Crystal; Symmetry; Case; Theory; Remark; Conduction band minimum below the vacuum level [eV]; lab value
wurtzite zinc sulphide; -; (10-10) face, 13.3 Å film; GGA-PBEsol; -; 3.96; ZnS (zincblende, F-43m): electron affinity = 3.9 eV
WSSe; P-3m1; 2D sheet, 1 layer; RPBE; doubtful; 3.12; -
W2SSe3; Pmc21; sheet, 1 layer; optB88-vdW; doubtful; 3.98; -
InTe; R3m; sheet, 1 layer; LDA; -; 4.25; -
2H-silicon; -; (0001) face, 12.6 Å film, hydrogen-capped; HSE06@PBE; -; 3.54; -
Al4AsSb3; Cm; (010) face, 8.6 Å film; TPSS; -; 4.20; -
pyrite-type platinum diphosphide; Pa-3; (001) face, 11.4 Å film; HSE; doubtful: the step to a band edge, which was taken from another method's bands, may not hold here; 5.20; -
sinoite (disilicon dinitride oxide); -; (110) face, 9.4 Å film; GGA-PBEsol; -; 3.09; -
SiGe; Ama2; (100) face, 5.9 Å film, hydrogen-capped; GGA-PBEsol; -; 3.32; -
α-lead(II) oxide; -; 2D sheet, 1 layer; LDA; -; 2.36; -
ScCu3In2O6; C2/m; (010) face, 9.8 Å film; PBE+U; -; 3.68; -
Mo2S3Se; Cm; 2D sheet, 4 layers; PBE+D3(BJ); doubtful; 5.33; -